ωB97M-V//r²SCAN+rVV10 with a CCSD(T) cluster correction run on Si(100)-(2×1), with one H on each dimer atom, etch step (*Si)Si(OH)3 + HF(g) → *SiH + SiF(OH)3(g) (HF breaking the last Si-Si back bond; once the site has reacted with 2 H2O), 1.18 nm² cell (remark: r2SCAN+rVV10 missed its lab check on barriers) finished: activation energy from the adsorbed state = 1.75 eV, relative energy of the transition state, with the separated reactants as zero = 1.34 eV, E_a,rev (from the adsorbed products) = 3.32 eV
binary-encounter-Bethe (BEB) theory on Hartree-Fock orbitals with an ωB97M-V threshold run on gaseous GaMe2(CH2SiMe3), name: dimethyl(trimethylsilylmethyl)gallium (remark: not checked against measurements) finished: total ionization cross section at an incident electron energy of 70 eV = 23.5 Å², total ionization cross section at an incident electron energy of 100 eV = 22.7 Å², total ionization cross section at an incident electron energy of 200 eV = 17.9 Å², total ionization cross section at an incident electron energy of 500 eV = 10.6 Å², total ionization cross section at an incident electron energy of 1000 eV = 6.45 Å²
DD-PBE0 on r²SCAN+rVV10 geometries run on (101)-oriented TiO₂/HfO₂ superlattice in the rutile structure, 1 and 1 cation planes in turn, stress-free, space group Pc (remark: not checked against measurements) finished: theoretical band-gap energy = 4.08 eV
LDA on r²SCAN+rVV10 geometries run on a free-standing (011) film of 8 cation layers cut from polar orthorhombic (Pca21) ZrO2, polar axis c, at -3% biaxial strain, with 1 × (OH⁻ added on the positive face and H⁺ added on the negative face) per 36 Å² cell (remark: not checked against measurements) finished: E_rel of the parent bulk at equal strain (ref. unstrained bulk m-phase, P21/c) = 64.5 meV per cation
r2SCAN run on alpha-GaN, vacancy–B defect pair (VGa–BGa), charge -3, C1 symmetry, local vibrational mode: the 6th highest of 6 found about its light atoms, in a phonon gap (remark: its lab check passed, but had no case like this; the defect has a further local mode, which wasn't calculated; further local modes may be missing) finished: ¹¹B→¹⁰B isotope shift of the harmonic frequency for the defect's B atom = 4.7 cm^-1, ν_harm(¹⁵N) − ν_harm(¹⁴N) for substitution of one N at a distance of 1.73 Å from the defect B = -6.4 cm^-1
PW6B95-D3(BJ)//ωB97X-D3(BJ) run on the gas-phase reaction MoOCl4 + Si(NH2)(OSiH3)3 → MoO(NH2)Cl3 + SiCl(OSiH3)3, second reactant: a molecular model of an amino group on oxide; surface modeled: silicon oxynitride (remark: not checked against measurements) finished: enthalpy of reaction at 298 K = -7.5 kJ/mol
PBE0-D3(BJ) run on gas-phase reaction ZnMeCl → ZnMe + Cl finished: bond dissociation enthalpy (BDE) at 298 K = 450.3 kJ/mol, entropy of reaction at 298 K and 1 bar = 130 J/(mol K)
transition-state theory on optB88-vdW//r²SCAN+rVV10 run on bare Ru(0001) surface, reaction HfCp(NMe2)3 → Hf(C5H5)(NMe2)2* + NMe2* (HfCp(NMe2)3 = (cyclopentadienyl)tris(dimethylamido)hafnium) at a full inhibitor layer of methanesulfonic acid (bound by MeSO3H → CH3SO3* + ½ H2; 5.7 per nm²), 1.57 nm² cell, gas at 10 Pa (remark: not checked against measurements; a structure isn't fully relaxed; an inhibitor lifts off the surface, over an unknown barrier; from a constrained structure, not a true saddle; includes a rearrangement of the surface; its electronic state is in doubt; the final products' energy is unknown; the inhibitors move aside, over an unknown barrier; with estimated vibrations) finished: log10 of the net rate per site in s⁻¹ at 150 °C, ignoring competing reactions = -45.2, log10 of the net rate per site in s⁻¹ at 250 °C, ignoring competing reactions = -37.9, log10 of the net rate per site in s⁻¹ at 350 °C, ignoring competing reactions = -32.9
r2SCAN run on beta-Si₃N₄ (P6₃/m), Y substituting for Si (YSi), in its lowest form at each charge (remark: not checked against measurements) finished: relaxation volume (charge state -1, electron reservoir at the VBM) = 17.6 Å3, relaxation volume in charge state -1 with the Fermi level at the conduction band minimum = 15.3 Å3, biaxial strain coefficient of the formation energy ((001) plane, tensile strain positive) in charge state -1, Fermi energy at the valence-band maximum = -370 meV/%, lowest slope of formation energy vs. tensile strain among defect orientations, uniaxial stress along [100], charge -1, Fermi level at the valence band maximum = -174 meV/%, maximum strain derivative of the defect formation energy over orientations, uniaxial tension along [100], charge state -1, Fermi level at the VBM = -57 meV/%
rev-vdW-DF2 run on AlH(CH3)2Br adsorbed on Al-terminated γ-TiAl(110) (remark: a bond is so stretched that an adsorbate may be little more than its pieces; some starts fell apart, so it may be short-lived) finished: net QTAIM charge on the adsorbate = -1.76 e, ΔΦ_ads at an area of 1.37 nm² per adsorbate = 0.01 eV, highest harmonic wavenumber of the adsorbate = 3018 cm^-1
r²SCAN+rVV10//rev-vdW-DF2 run on the reaction NH2NH* → NH2* + NH* on W(110) (remark: not checked against measurements) finished: reaction energy with each species adsorbed separately = -2.59 eV
r2SCAN run on amorphous In-Ga-Zn-O (In:Ga:Zn = 1:3:6), 15 O atoms (those within 4 Å of the defect) at an O vacancy holding two H (charge 0; as two H on metals; the missing O was bonded to 1 In, 1 Ga and 1 Zn; nearest metals Ga at 2.2 Å, Zn at 2.2 Å, In at 2.3 Å, Zn at 3.3 Å and Zn at 3.5 Å) (remark: not checked against measurements; a learned potential made the glass) finished: average O 1s XPS binding-energy shift (initial-state approximation, referenced to the same atoms without the defect) = -0.04 eV